Computed values

* fcc Ir (space group Fm-3m), Y on Ir's site: PBEsol (remark: this method missed its lab check) principal value of the isotropic elastic dipole tensor, P (positive = expansive) 18.1 eV